Computed values

DFT (r2SCAN) run on amorphous InGaZnO4 (cooled at 270 K/ps), O atom (neighbours In at 2.12 Å (which has 4 O), In at 2.18 Å (5 O), In at 2.27 Å (5 O); 2.49 Å from the defect) with the most spin in its sphere at an O vacancy (charge +1; the missing O was bonded to 3 In and 1 Ga; nearest metals In at 1.5 Å, In at 2.1 Å, In at 2.4 Å, Ga at 2.8 Å and In at 3.6 Å) (remark: not checked against measurements; a learned potential made the glass; this form is never the stable one in HSE06) finished: ¹⁷O isotropic hyperfine coupling constant = -96.0 MHz, oxygen-17 principal hyperfine parameter A of smallest magnitude = -67.0 MHz, principal value of A(¹⁷O) with the second-largest magnitude = -68.0 MHz, ¹⁷O hyperfine coupling Azz (largest-magnitude principal value) = -154 MHz